{"formula": "AlGaN₂", "sg": "F4̄3m", "xc": "r²SCAN", "computed electronic band gap [eV]": 3.25}
{"formula": "PtPdCd₂Sm₄O₁₂", "sg": "P1̄", "xc": "HSE06", "remark": "4f levels left out", "computed electronic band gap [eV]": 2.62}